formula, symmetry, system, method, remark, isotropic hyperfine interaction with the ²⁹Si nucleus [MHz], silicon-29 dipolar hyperfine coupling constant (A∥ − A_iso)/2 [MHz]
Si, -, "substitutional sulfur adjacent to the nitrogen interstitial (S_Si–N_i), charge 0, spin 1/2, about Cs symmetry, nucleus: Si with 4 Si at 2.36 to 2.37 Å, 3.8 Å from the atom with the most spin, mean of 2 alike", PBEsol on HSE06 geometries, the cell is far too small for this state; the isotropic part lacks core polarization, -18.9, -0.81
HfSiO4, I41/amd, "silicon-on-hafnium antisite defect adjacent to a hafnium monovacancy (SiHf–VHf), charge -1, spin 1/2, about C1 symmetry, nucleus: Si with 4 O at 1.59 to 1.67 Å, part of the defect, 3.94 Å from the atom with the most spin", PBEsol on HSE06 geometries, the isotropic part lacks core polarization, 0.03, -0.17